First-principles data

formula; symmetry; case; functional; result; experiment
Al₂Mg₅Ti; C222, #21; -; SOGGA; net magnetic moment μ 0.12 Bohr magnetons per atom; -
cubic magnesium silicide; -; biaxially strained by -1.5% in the (110) plane; B3LYP; "calculated minimum direct band gap 2.994 eV; E_strained − E_unstrained 4.187 meV atom⁻¹; average in-plane normal stress (+ tensile, − compressive) -2.143 GPa"; unstrained Mg2Si (Fm-3m): smallest direct gap = 2.17 eV
Sr2ZnPbS4; P2/m; -; DFT (PBEsol); calculated energy gap 1.19 eV; -
Pt₄Sb; I4/m, #87; -; LAK; cell volume per atom 17.3 Å³/atom; -
Ba₄BrClP₂; P2/m, #10; -; DFT (r2SCAN); calculated energy gap 1.46 eV; -
V2CuRuNi2Ga2; C222; -; LDA+SOC; electronic density of states near the Fermi level (within about 0.2 eV) 0.872 states/eV per atom; -
Be₂Mg₂STe₃; Pmm2, #25; -; DFT (PBEsol); CBM effective mass 0.35 m0; -
BaO; P42/mnm; -; DFT (PBEsol); calculated minimum direct band gap 1.845 eV; BaO (NaCl type, Fm-3m): smallest direct gap = 3.98 eV (single crystal, 2 K, direct gap at X point)